Calculated properties

Al4 B1 N6 Y1 [P3m1] / PBEsol / cell length a: 3.120 Å / c: 15.35 Å / ρ<sub>calc</sub>: 3.745 g/cm³ / average nearest-neighbor distance: 1.839 Å
WSnO<sub>5</sub> [No. 107] / PBEsol (remark: doubtful: it includes the strain energy of another functional's geometry) / ΔH<sub>f</sub>: -1.65 eV/atom
AlInYP<sub>3</sub> [No. 107] / PBEsol / ΔH<sub>f</sub>: -0.56 eV/atom
rock-salt holmium monoarsenide, biaxial ε<sub>∥</sub> = -1.5%, (110) plane / PBEsol (remark: not the ground state) / DOS near E<sub>F</sub> (about ±0.2 eV): 8.452 states/eV per atom / mean Fermi speed: 0.306 10⁵ m/s / spin polarisation of the electronic states near the Fermi level: -97.13 % / maximum site-projected spin moment: 3.683 μ_B / strain energy: 4.300 meV atom⁻¹ / direction-averaged in-plane stress σ<sub>ip</sub> (positive for tension): -2.162 GPa
WTiO<sub>5</sub> [No. 25], in the HfWO<sub>5</sub> lattice / r2SCAN / calculated energy gap: 1.53 eV
AgNi<sub>2</sub>Ti [No. 225] / PBE / mean atomic volume: 13.7 Å³/atom
CrO3 [Ama2] / r²SCANh / calculated energy gap: 2.91 eV; vs expt.: optical gap 2.0 eV (crystalline)
In2Ga5AlN8 [Cm], +4.5% biaxial strain in the (100) plane, other dimensions held / PET-OMat-S+D3(BJ) (machine-learned potential) / strain energy: 55.65 meV atom⁻¹ / direction-averaged in-plane stress σ<sub>ip</sub> (positive for tension): 14.48 GPa